DFT results

Compound, Space group, Case, Theory, Remark, Lowest value of q among the stable charge states [e]
wurtzite BeO, -, P on the Be site (P_Be), DD-RSH-CAM, -, -5
rhombohedral BaTiO3, #160, Mg on the Ba site (Mg_Ba), HSE06 hybrid DFT, a further charge may be stable, 0.00
zincblende BAs, -, Au on the B site (Au_B), r²SCAN with HSE06 band edges, a charge may not be stable, -2
rhombohedral YOF, R-3m, C on Y's site, DD-RSH-CAM, the carriers may be the host's own; a charge may not be stable; this method missed its lab check, -5